When the gas-phase dissociative ionization e⁻ + GaMePh → GaMe + Ph⁺ + 2 e⁻ is calculated with ωB97M-V//ωB97X-D3(BJ) (remark: not checked against measurements), the thermochemical onset at 0 K is 9.90 eV. We ran scalar-relativistic MP2 on an isolated pair of neutral Fe and Au atoms (lowest electronic state found, classical scattering by the repulsive part of the potential, by centre-of-mass energy) (remark: not checked against measurements) and found that its diffusion cross section at 100 eV is 4.37 Å². When β-lithium aluminide is calculated with LAK (remark: not checked against measurements), the ρ₀λ product (constant mean free path approximation) is 53.6 ×10⁻¹⁶ Ω m². We ran B2GP-PLYP-D3(BJ)//ωB97X-D3(BJ) on the gas-phase dissociative ionization e⁻ + MoO2Cl2(py) → MoO2Cl2⁺ + pyridine + 2 e⁻ (py: pyridine) (remark: not checked against measurements) and found that its thermochemical onset at 0 K is 12.84 eV. We ran scalar-relativistic LDA on the Se + I system (two neutral atoms in free space) (collision: head-on, energy: CM frame, electronic state: lowest found) (remark: not checked against measurements) and found that its apsis of the collision at 1 eV is 1.909 Å, its apsis of the collision at 3 eV is 1.839 Å, its apsis of the collision at 10 eV is 1.684 Å, its apsis of the collision at 30 eV is 1.470 Å, its apsis of the collision at 100 eV is 1.182 Å and its apsis of the collision at 300 eV is 0.921 Å. When wurtzite-type AlN with boron substituted on 25% of the cation sites (zero stress, single Al36B12N48 SQS, homogeneous polarization switching via the nonpolar h-BN-like phase) is calculated with PBEsol (remark: not checked against measurements), the ΔEsw (switching barrier) is 287.3 meV per formula unit and the energy difference between the reversed and initial states at fixed dopant positions is -2.8 meV per formula unit. When the aqueous equilibrium [NbO(O2)(OH)2(H2O)2]⁻ + H2O2 ⇌ [NbO(O2)2(H2O)2]⁻ + 2 H2O (ligand, in any protonation state: peroxide) is calculated with PBE0-D3(BJ)/SMD//B3LYP-D4 with 12 explicit outer waters (remark: not checked against measurements, and ωB97M-V/SMD's mean absolute error on binding constants is 1.8 log units), the log_10 K (25 °C) is 7.2. When CO2(a) → CO(a) + O(a) on the Si-terminated (110) face of Mo3Si is calculated with optB88-vdW//rev-vdW-DF2 (remark: the same calculation in rev-vdW-DF2 missed its lab check), the reaction barrier measured from the adsorbed reactant is 0.30 eV and the transition-state energy referenced to the vapour-phase reactant is -0.15 eV. We ran PBEsol (partly with r2SCAN force constants) + T-matrix and Boltzmann transport on a vacant Al lattice site in alpha-alumina (R-3c) (charge state -3, free-carrier scattering neglected, defect concentration 1 × 10²⁰ cm⁻³) (remark: the same calculation in r2SCAN missed its lab check on dopants that give free carriers; the defect's scattering is probably a little low; the change in the bonds probably reaches beyond the atoms calculated; a lower structure may have been missed; this charge state may not be the stable one) and found that its 300 K lattice thermal conductivity k⊥c is 27.7 W/mK and its κL ∥ c at room temperature is 27.6 W/mK. When tetrakis(tert-butoxo)hafnium adsorbed on a full inhibitor layer of butylphosphonic acid (bound by BuPO3H2 + OH* → PC4H10O3* + H2O; 3.3 per nm²), less one molecule per cell, on OH-terminated amorphous HfO2 (6.7 OH nm⁻²) (1.19 nm² of surface per supercell) is calculated with transition-state theory on rev-vdW-DF2//r2SCAN+rVV10 (remark: not checked against measurements; crowded by its periodic images; one patch of a glass that a learned potential made; with estimated vibrations), the activation energy of non-dissociative desorption at 250 °C (Arrhenius) is 0.96 eV, the log10[k_des,mol (s⁻¹)] at 150 °C is 9.4, the log10[k_des,mol (s⁻¹)] at 250 °C is 11.6 and the log10[k_des,mol (s⁻¹)] at 350 °C is 13.1. When one NH3 molecule in amorphous SiBCN network in which 8% of the atoms are hydrogen (simulation cell Si28B24N54C8H10) (lowest-energy interstitial site of one cell, centre 1.83 Å from the nearest pristine host atom, shortest contact with the host N···Si 1.88 Å) is calculated with r2SCAN on r2SCAN+rVV10 geometries (remark: not checked against measurements; the glass is a bond-switching model; bonds of the glass change; for the intact gas, which may also react with the glass; counted from a lower form of the glass), the solution energy E_sol (gas-phase reference, negative = bound) is -2.24 eV. When an S atom (bonded to 2 Si and Ni of the surface) of adsorbed atomic S on bare (010) surface of NiSi (space group Pnma, b < a and b < c) (coverage 0.89 × 10¹⁴ cm⁻²) is calculated with r2SCAN ΔSCF on r2SCAN+rVV10 geometries (remark: not checked against measurements; the thin slab distorts; the surface is metastable, as it has a lower form; a bond of the surface opens), the sulfur 2p3/2 core-electron binding energy shift (ΔCEBE) from S bonded to 2 H in gaseous H2S, after addition of the work function of the surface without adsorbate is -3.72 eV, the initial-state (IS) shift of the S 2p3/2 core-electron binding energy from that of S attached to 2 H in gaseous H2S, corrected by adding the adsorbate-free surface's work function is 0.67 eV and the screening contribution ΔE_scr to the S 2p3/2 XPS shift from S with 2 H nearest neighbours in H2S vapour, after adding the surface's pre-adsorption work function is -4.39 eV. We ran HSE06 on an O vacancy with added NH near the interface of amorphous SiO2 on amorphous InGaZnO4 (model 2) (3.2 Å into the amorphous InGaZnO4 from interface 1) (remark: one site in one model; the passivant doesn't stay bonded at the defect) and found that its total spin magnetisation in charge state +1 is 1 μ_B and its highest Hirshfeld atomic spin density, on N, q = +1 is 0.78 μ_B. We ran r2SCAN+rVV10 on the reaction Zr* + F* + SiCl4(g) → ZrCl* + SiFCl3(g) at a top Zr atom (originally bonded to already come out onto the surface, 6.4 Å from its site, and has 6 F) on fluorinated m-ZrO2(-111) with 18.0 F/nm² (rebuilt surface structure, A_cell = 1.33 nm²) (remark: not checked against measurements; the surface has many rebuilt forms, and lower ones may exist; the surface is metastable, as it has a lower form) and found that its ΔE_rxn for the ligand-uptake step is -0.32 eV. When bis(diethylamino)silane adsorbed on a full inhibitor layer of (dimethylamino)trimethylsilane (bound by SiMe3(NMe2) → SiC5H14N* + ½ H2; 1.9 per nm²) on bare ruthenium(0001) (1.57 nm² of surface per supercell) is calculated with transition-state theory on optB88-vdW//r2SCAN+rVV10 (remark: not checked against measurements; it binds more strongly between the inhibitors; with estimated vibrations), the log10[k_des,mol (s⁻¹)] at 150 °C is 11.9. When Pca2₁ ZrO2 with 18.8% Yb on cation sites, compensated by vacancies on 4.69% of O sites (stress-free, Zr26Yb6O61 SQS supercell, one configuration) is calculated with r2SCAN+rVV10 (remark: not checked against measurements; the polar phase is strongly distorted), the mean electronic dielectric constant is 4.81. We ran LAK on r2SCAN geometries on an O atom (bonded to 2 In, 1 Ga and 1 Zn; 3.31 Å from the defect) at an O vacancy holding two H (charge 0; as two H on metals; the missing O was bonded to 1 In, 1 Ga and 1 Zn; nearest metals Ga at 1.8 Å, Zn at 2.2 Å, In at 2.3 Å, Zn at 2.8 Å and Ga at 3.6 Å) in a-InGaZnO4 (remark: such values missed their lab check; a learned potential made the glass; includes a lasting rearrangement of the glass) and found that its nuclear quadrupole coupling constant C_Q of ¹⁷O is 3.06 MHz. We ran r2SCAN on an O atom (bonded to 1 Ga and 3 Zn; 2.83 Å from the defect) at interstitial H (charge -1; as H on metal; nearest metals Zn at 1.6 Å, Zn at 1.6 Å, In at 2.7 Å, Zn at 3.1 Å and Zn at 3.2 Å) in a-InGaZnO (In:Ga:Zn = 1:3:6) (remark: not checked against measurements; a learned potential made the glass; usually not the lowest form at this charge; includes a lasting rearrangement of the glass; without the cell's charged background, about 0.2 eV higher per unit of positive charge; with the core hole its sign may differ) and found that its initial-state oxygen 1s core-electron binding energy minus its mean value in the film without defects is 0.60 eV and its O 1s binding energy shift in the initial-state approximation, relative to the same atom without the defect is 0.10 eV. We ran LAK + Boltzmann transport with a constant mean free path on LuPtSn (P-62m) (r2SCAN structure) (remark: not checked against measurements) and found that its orbital MR (B ⊥ I, Bλ = 100 T nm, three-axis average) is 0.30 %, its orbital MR (B ⊥ I, Bλ = 1000 T nm, three-axis average) is 13 %, its orbital contribution to the longitudinal magnetoresistance at Bλ = 100 T nm, averaged over x, y and z is 0.10 % and its orbital contribution to the longitudinal magnetoresistance at Bλ = 1000 T nm, averaged over x, y and z is 3.4 %. We ran r2SCAN on a freestanding 3.04 nm thick membrane with (110) surface orientation, made of nickel monoaluminide (Pm-3m) (slab of 15 atomic layers, ordered H adlayer (8.6 atoms/nm²) on the top surface) (remark: not checked against measurements) and found that its adsorption energy per H atom relative to ½ H2 (negative = bound, no ZPE) is -0.39 eV. When the aqueous half-reaction [Fe(CN)3(H2O)3] + e⁻ ⇌ [Fe(CN)3(H2O)3]⁻ (ligand, in any protonation state: cyanide) is calculated with PBE0-D3(BJ)/SMD//B3LYP-D4 with no outer waters and a literature proton hydration energy (remark: the same calculation in ωB97M-V/SMD missed its lab check; the method's mean absolute error on like measurements is 0.38 V; a species may have a lower form), the E° vs SHE is 0.72 V. We ran harmonic transition-state theory on rev-vdW-DF2 on the surface reaction cyclo[C(CCH)CCHCHCH](ads) → cyclo[C(CC)CCHCHCH](ads) + H(ads) on IrAl(110) with mixed Al/Ir termination (remark: this method missed its lab check on barriers) and found that its log10 of the forward rate constant in s⁻¹ at 200 °C is 0.2, its log10 of the forward rate constant in s⁻¹ at 300 °C is 2.5, its log10 of the forward rate constant in s⁻¹ at 400 °C is 4.2 and its log10 of the reverse reaction rate per site in s⁻¹ at unit coverages and 300 °C is 4.0. We ran ωB97M-V//ωB97X-D3(BJ) on the dissociation of gaseous InHBr2⁺ into InBr2 and H⁺ (remark: not checked against measurements) and found that its dissociation energy (T = 0 K) is 6.42 eV. We ran r2SCAN+rVV10//rev-vdW-DF2 on the reaction chd* → cyclo[CH2CHCHCHCHCH]* + H* on Mo(110) precovered with 10.7 H per nm² (1.12 nm² cell, chd: 1,3-cyclohexadiene) (remark: the same calculation in rev-vdW-DF2 missed its lab check on clean surfaces' barriers) and found that its reaction barrier measured from the adsorbed reactant is 0.22 eV and its change in apparent activation energy relative to the clean surface, both measured from the gas phase is 0.33 eV. We ran rev-vdW-DF2 on Rh(111) with adsorbed CC(CF3)O and found that its net adsorbate charge (Bader partitioning of the electron density) is -0.76 e, its ΔΦ_ads at an area of 1.01 nm² per adsorbate is 0.46 eV and its highest adsorbate normal-mode frequency (harmonic approximation) is 1248 1/cm. When wurtzite GaN with 8.33% Li and 8.33% P on the cation sublattice (zero stress, single Ga40Li4P4N48 SQS, monodomain state) is calculated with PBEsol (remark: not checked against measurements; functionals disagree widely), the piezoelectric tensor element e33 is 0.45 C m⁻². When thallium monotelluride (I4/mcm) (r2SCAN-optimized geometry) is calculated with r2SCAN with spin–orbit coupling (remark: without dispersion, so weakly bound layers or chains may lie too far apart), the average carrier speed at the Fermi level is 4.88 ×10⁵ m/s. We ran RPBE//r2SCAN+rVV10 on the reaction PH3(g) → PH2* + H* (dissociative adsorption) at neighbouring atoms of two dimers in one row (bare Si and bare Si) on clean Si(001)-2x1 (slab model with a 2.36 nm² lateral cell) (remark: r2SCAN+rVV10 missed its lab check on barriers; the path was followed in a higher electronic state) and found that its activation energy with respect to the adsorbed reactant is 0.41 eV, its transition-state energy relative to the separated reactants is -0.30 eV and its reverse barrier is 1.16 eV. We ran rev-vdW-DF2 on r2SCAN+rVV10 geometries on the reaction Si-O + HCl → Si-Cl + H-O of one molecule with one Si-O bond in porous low-k organosilicate glass (SiCOH) with two methyl groups per three Si atoms (simulated as Si27C18O45H54) (minimum from a search over such bonds) (remark: barely checked against measurements; the glass is a bond-switching model; probably about 0.2 eV too low, to judge by coupled cluster on molecules; a higher saddle may lie on the way) and found that its transition-state energy relative to the gas-phase molecule and pristine glass is 0.85 eV. When the gas-phase reaction Al(acac)Cl2 → Al(acac)Cl + Cl (acac: acetylacetonate) is calculated with ωB97M-V//PBE0-D3(BJ) (remark: not checked against measurements), the 298 K enthalpy of reaction is 523.0 kJ/mol. We ran PBE0-D3(BJ)//ωB97X-D3(BJ) on e + IrOF2 → O + IrF2+ + 2e (dissociative ionization, gas phase) (remark: not checked against measurements) and found that its thermochemical onset at 0 K is 14.57 eV. We ran r2SCAN on Ge_DB (three Ge neighbors) in the vicinity of the interface between N-containing GeO2 and Ge(001) (0.9 Å into the Ge from interface 1, total charge 0, reaction: Ge• + H2 → Ge-H + H) (remark: one path at one site in one model; the released atom ends up bonded, not free; an end point may not be fully relaxed; not checked against measurements) and found that its initial-state energy on the reaction path, measured from the bare neutral dangling bond and isolated H2 is 0.26 eV and its reaction energy ΔEr with non-interacting reactants and non-interacting products is 1.63 eV.